Calculations on a 2D sheet of WMo3S4Se4 with GGA-PBE (remark: doubtful) yield an ionisation energy of 6.0 eV.